Computed values

HSE06 on r2SCAN geometries gives an O atom (neighbours Ga at 1.96 Å (which has 4 O), Zn at 2.00 Å (4 O), In at 2.23 Å (6 O); H at 1.94 Å; 1.94 Å from the defect) with the most spin in its sphere at interstitial H (charge 0; as H on metal; nearest metals Ga at 1.8 Å, Zn at 2.6 Å, Zn at 2.7 Å, Ga at 2.7 Å and In at 3.1 Å) in amorphous In-Ga-Zn oxide (In:Ga:Zn = 5:1:6) (remark: a learned potential made the glass; this form is never the stable one in HSE06) an A_iso(¹⁷O) of -75.0 MHz, a principal ¹⁷O HFCC (smallest in magnitude) of -16.0 MHz, a principal value of A(¹⁷O) with the second-largest magnitude of -17.0 MHz and a principal ¹⁷O hyperfine coupling constant of largest magnitude of -194 MHz.
HSE06 on r2SCAN geometries gives an O atom (neighbours Ga at 1.91 Å (which has 3 O), Zn at 1.99 Å (4 O), In at 2.09 Å (5 O), Zn at 2.10 Å (5 O); 2.51 Å from the defect) at an O vacancy (charge +1; the missing O was bonded to 1 In and 2 Ga; nearest metals Ga at 1.8 Å, Ga at 2.0 Å, In at 2.3 Å, Ga at 3.4 Å and Zn at 3.6 Å) in amorphous indium gallium zinc oxide with an atomic ratio of In:Ga:Zn = 2:3:1 (remark: not checked against measurements; a learned potential made the glass; this form is never the stable one in HSE06) an A_iso(¹⁷O) of -94.0 MHz, a principal ¹⁷O HFCC (smallest in magnitude) of -80.0 MHz, a principal value of A(¹⁷O) with the second-largest magnitude of -80.0 MHz and a principal ¹⁷O hyperfine coupling constant of largest magnitude of -121 MHz.
r2SCAN predicts that an O atom (neighbours Ga at 1.82 Å (which has 4 O), In at 2.11 Å (5 O), In at 2.14 Å (4 O); 3.98 Å from the defect) at an O vacancy holding one H (charge 0; as H on metal; the missing O was bonded to 1 In, 1 Ga and 1 Zn; nearest metals Ga at 1.8 Å, In at 2.1 Å, Zn at 2.5 Å, Ga at 2.9 Å and Zn at 3.1 Å) in amorphous In-Ga-Zn oxide (In:Ga:Zn = 1:2:1) (remark: not checked against measurements; a learned potential made the glass; it may ionize in a larger cell; this form is never the stable one in HSE06) has an A_iso(¹⁷O) of -104 MHz, a principal ¹⁷O HFCC (smallest in magnitude) of -96.0 MHz, a principal value of A(¹⁷O) with the second-largest magnitude of -96.0 MHz and a principal ¹⁷O hyperfine coupling constant of largest magnitude of -121 MHz.
HSE06 on r2SCAN geometries predicts that an O atom (neighbours Ga at 1.83 Å (which has 4 O), Ga at 1.90 Å (3 O), In at 2.27 Å (6 O); 4.88 Å from the defect) at an O vacancy holding one H (charge 0; as H on metal; the missing O was bonded to 2 Ga and 1 Zn; nearest metals Ga at 1.9 Å, Zn at 2.5 Å, Ga at 2.9 Å, Ga at 3.0 Å and In at 3.6 Å) in amorphous InGaZnO4 (remark: not checked against measurements; a learned potential made the glass; this form is never the stable one in HSE06) has an A_iso(¹⁷O) of -25.9 MHz, a principal ¹⁷O HFCC (smallest in magnitude) of -13.6 MHz, a principal value of A(¹⁷O) with the second-largest magnitude of -14.0 MHz and a principal ¹⁷O hyperfine coupling constant of largest magnitude of -49.9 MHz.
r2SCAN predicts that an O atom (neighbours Ga at 1.82 Å (which has 3 O), Ga at 1.93 Å (5 O), Ga at 1.96 Å (6 O); 3.02 Å from the defect) at an O vacancy (charge +1; the missing O was bonded to 2 Ga; nearest metals Ga at 1.8 Å, Ga at 1.9 Å, Ga at 2.6 Å, Ga at 3.6 Å and Ga at 3.6 Å) in amorphous Ga2O3 (remark: not checked against measurements; a learned potential made the glass; the structure isn't a minimum in HSE06; this form is never the stable one in HSE06) has an A_iso(¹⁷O) of -36.3 MHz, a principal ¹⁷O HFCC (smallest in magnitude) of -14.7 MHz, a principal value of A(¹⁷O) with the second-largest magnitude of -15.4 MHz and a principal ¹⁷O hyperfine coupling constant of largest magnitude of -78.9 MHz.
LAK on r2SCAN geometries predicts that an O atom (neighbours Ga at 1.90 Å (which has 5 O), Ga at 1.91 Å (4 O), Ga at 1.92 Å (3 O); 3.11 Å from the defect) at an O vacancy (charge +1; the missing O was bonded to 3 Ga; nearest metals Ga at 1.7 Å, Ga at 2.7 Å, Ga at 2.7 Å, Ga at 3.2 Å and Ga at 3.3 Å) in amorphous oxide of In and Ga in the atomic ratio 1:5 (remark: not checked against measurements; a learned potential made the glass; this form is never the stable one in HSE06) has an A_iso(¹⁷O) of -56.2 MHz, a principal ¹⁷O HFCC (smallest in magnitude) of -47.6 MHz, a principal value of A(¹⁷O) with the second-largest magnitude of -47.7 MHz and a principal ¹⁷O hyperfine coupling constant of largest magnitude of -73.4 MHz.
LAK on r2SCAN geometries predicts that an O atom (neighbours Ga at 1.81 Å (which has 3 O), Zn at 2.02 Å (5 O), In at 2.14 Å (5 O); 2.98 Å from the defect) at an O vacancy (charge +1; the missing O was bonded to 2 Ga and 1 Zn; nearest metals Ga at 1.6 Å, Zn at 1.8 Å, Ga at 2.0 Å, Ga at 3.3 Å and Ga at 3.4 Å) in amorphous indium gallium zinc oxide with an atomic ratio of In:Ga:Zn = 1:1:4 (remark: not checked against measurements; a learned potential made the glass; it may ionize in a larger cell; this form is never the stable one in HSE06) has an A_iso(¹⁷O) of -36.2 MHz, a principal ¹⁷O HFCC (smallest in magnitude) of -24.6 MHz, a principal value of A(¹⁷O) with the second-largest magnitude of -24.8 MHz and a principal ¹⁷O hyperfine coupling constant of largest magnitude of -59.3 MHz.
HSE06 on r2SCAN geometries gives an O atom (neighbours Ga at 1.88 Å (which has 4 O), Zn at 2.06 Å (4 O), In at 2.11 Å (5 O); 2.51 Å from the defect) at an O vacancy holding two H (charge +1; as two H on metals; the missing O was bonded to 1 Ga and 2 Zn; nearest metals Ga at 1.9 Å, Zn at 2.0 Å, Zn at 2.2 Å, Zn at 3.2 Å and Ga at 3.3 Å) in amorphous indium gallium zinc oxide with an atomic ratio of In:Ga:Zn = 1:1:2 (remark: a learned potential made the glass; the structure isn't a minimum in HSE06; this form is never the stable one in HSE06) an A_iso(¹⁷O) of -8.6 MHz, a principal ¹⁷O HFCC (smallest in magnitude) of 4.7 MHz, a principal value of A(¹⁷O) with the second-largest magnitude of 4.9 MHz and a principal ¹⁷O hyperfine coupling constant of largest magnitude of -35.6 MHz.
r2SCAN gives an O atom (neighbours Ga at 1.84 Å (which has 4 O), Ga at 1.88 Å (3 O), Ga at 1.93 Å (5 O); 2.98 Å from the defect) at an O vacancy (charge +1; the missing O was bonded to 3 Ga; nearest metals Ga at 1.7 Å, Ga at 1.8 Å, Ga at 2.3 Å, Ga at 3.4 Å and Ga at 3.4 Å) in amorphous oxide of Ga and Zn in the atomic ratio 5:1 (remark: not checked against measurements; a learned potential made the glass; this form is never the stable one in HSE06) an A_iso(¹⁷O) of -66.5 MHz, a principal ¹⁷O HFCC (smallest in magnitude) of -55.3 MHz, a principal value of A(¹⁷O) with the second-largest magnitude of -55.8 MHz and a principal ¹⁷O hyperfine coupling constant of largest magnitude of -88.4 MHz.
HSE06 on r2SCAN geometries predicts that an O atom (neighbours Ga at 1.86 Å (which has 4 O), Zn at 1.95 Å (3 O), Zn at 2.00 Å (4 O), Zn at 2.02 Å (4 O); 3.37 Å from the defect) at an O vacancy (charge +1; the missing O was bonded to 4 Zn; nearest metals Zn at 1.8 Å, Zn at 1.9 Å, Zn at 2.4 Å, Zn at 3.0 Å and Zn at 3.1 Å) in amorphous Ga-Zn oxide (Ga:Zn = 1:5) (remark: not checked against measurements; a learned potential made the glass; this form is never the stable one in HSE06) has an A_iso(¹⁷O) of -35.1 MHz, a principal ¹⁷O HFCC (smallest in magnitude) of -28.1 MHz, a principal value of A(¹⁷O) with the second-largest magnitude of -28.2 MHz and a principal ¹⁷O hyperfine coupling constant of largest magnitude of -49.0 MHz.
LAK on r2SCAN geometries gives an O atom (neighbours In at 2.15 Å (which has 4 O), In at 2.17 Å (5 O), In at 2.23 Å (4 O); 4.99 Å from the defect) with the most spin in its sphere at an O vacancy (charge +1; the missing O was bonded to 2 In and 2 Zn; nearest metals Zn at 2.1 Å, Zn at 2.2 Å, In at 2.3 Å, In at 2.6 Å and Zn at 3.3 Å) in amorphous oxide of In and Zn in the atomic ratio 1:2 (remark: not checked against measurements; a learned potential made the glass; it may ionize in a larger cell; this form is never the stable one in HSE06) an A_iso(¹⁷O) of -123 MHz, a principal ¹⁷O HFCC (smallest in magnitude) of -99.0 MHz, a principal value of A(¹⁷O) with the second-largest magnitude of -99.0 MHz and a principal ¹⁷O hyperfine coupling constant of largest magnitude of -171 MHz.
HSE06 on r2SCAN geometries predicts that an O atom (neighbours In at 2.06 Å (which has 4 O), In at 2.15 Å (4 O), In at 2.24 Å (6 O); 3.65 Å from the defect) at an O vacancy holding one H (charge 0; as H on metal; the missing O was bonded to 1 In, 2 Ga and 1 Zn; nearest metals In at 1.8 Å, Ga at 2.0 Å, Zn at 2.2 Å, Ga at 2.5 Å and Ga at 3.5 Å) in amorphous indium gallium zinc oxide with an atomic ratio of In:Ga:Zn = 3:2:1 (remark: not checked against measurements; a learned potential made the glass; it may ionize in a larger cell; this form is never the stable one in HSE06) has an A_iso(¹⁷O) of -47.1 MHz, a principal ¹⁷O HFCC (smallest in magnitude) of -36.1 MHz, a principal value of A(¹⁷O) with the second-largest magnitude of -36.4 MHz and a principal ¹⁷O hyperfine coupling constant of largest magnitude of -68.8 MHz.
HSE06 on r2SCAN geometries gives an O atom (neighbours Ga at 1.87 Å (which has 4 O), Ga at 1.87 Å (3 O), Ga at 2.13 Å (5 O), In at 2.56 Å (6 O); 2.9 Å from the defect) at an O vacancy (charge +1; the missing O was bonded to 3 Ga and 1 Zn; nearest metals Ga at 1.7 Å, Ga at 2.0 Å, Ga at 2.4 Å, Zn at 2.6 Å and Ga at 3.6 Å) in amorphous indium gallium zinc oxide with an atomic ratio of In:Ga:Zn = 1:4:1 (remark: not checked against measurements; a learned potential made the glass; this form is never the stable one in HSE06) an A_iso(¹⁷O) of -28.9 MHz, a principal ¹⁷O HFCC (smallest in magnitude) of -17.9 MHz, a principal value of A(¹⁷O) with the second-largest magnitude of -18.3 MHz and a principal ¹⁷O hyperfine coupling constant of largest magnitude of -50.4 MHz.
LAK on r2SCAN geometries gives an O atom (neighbours In at 2.14 Å (which has 5 O), In at 2.22 Å (5 O), In at 2.32 Å (4 O), In at 2.33 Å (6 O); 2.74 Å from the defect) at an O vacancy (charge +1; the missing O was bonded to 1 In and 3 Zn; nearest metals In at 2.1 Å, Zn at 2.2 Å, Zn at 2.5 Å, Zn at 2.7 Å and Zn at 3.3 Å) in amorphous indium gallium zinc oxide with an atomic ratio of In:Ga:Zn = 3:1:1 (remark: not checked against measurements; a learned potential made the glass; it may ionize in a larger cell; this form is never the stable one in HSE06) an A_iso(¹⁷O) of -113 MHz, a principal ¹⁷O HFCC (smallest in magnitude) of -105 MHz, a principal value of A(¹⁷O) with the second-largest magnitude of -105 MHz and a principal ¹⁷O hyperfine coupling constant of largest magnitude of -129 MHz.
HSE06 on r2SCAN geometries predicts that an O atom (neighbours In at 2.11 Å (which has 5 O), In at 2.14 Å (6 O), In at 2.15 Å (4 O), In at 2.17 Å (5 O); 2.64 Å from the defect) at an O vacancy (charge +1; the missing O was bonded to 4 In; nearest metals In at 2.0 Å, In at 2.4 Å, In at 2.6 Å, In at 2.6 Å and Zn at 3.3 Å) in amorphous indium gallium zinc oxide with an atomic ratio of In:Ga:Zn = 5:1:3 (remark: not checked against measurements; a learned potential made the glass; it may ionize in a larger cell) has an A_iso(¹⁷O) of -93.0 MHz, a principal ¹⁷O HFCC (smallest in magnitude) of -83.0 MHz, a principal value of A(¹⁷O) with the second-largest magnitude of -84.0 MHz and a principal ¹⁷O hyperfine coupling constant of largest magnitude of -114 MHz.